Simulation summary

N solute at the Σ9 (114)[1-10] STGB in bcc W (interstitial dopant, areal concentration 4.69×10¹⁸ m⁻²) was studied in r2SCAN + Landauer transport (remark: this method missed its lab check on pure metals' clean boundaries; the solute changed the boundary's structure; the functionals differ widely on the added resistance; may not be converged), where its specific resistance added to the clean boundary's equals 0.33 fΩ m², its specific resistance equals 1.65 fΩ m², its mean electron reflection probability equals 59.0 % and its Landauer conductance per area equals 0.3566 ×10¹⁵ S/m². Within LAK + Landauer transport, Mg at the Σ9 symmetric tilt GB in fcc Ir with boundary plane (221) and tilt axis [1-10] (substitutional at Ir site, 2.25 solute atoms/nm²) (remark: the same calculation in r2SCAN missed its lab check on pure metals' clean boundaries; may not be converged) is found to have a specific resistance added to the clean boundary's of 0.176 fΩ m², a specific resistance of 0.851 fΩ m², a mean electron reflection probability of 62.1 % and a Landauer conductance per area of 0.7301 ×10¹⁵ S/m².